First-principles data

crystal & symmetry & case & theory & V/N [Å³/atom] \\
\hline
BiSbS3 & R3m, No. 160 & - & DFT (LDA) & 22.1 \\
BaSrCd4Si4 & Cm, No. 8 & (001) in-plane biaxial strain of +2% & PET-OMat-S (machine-learned potential) & 24.6 \\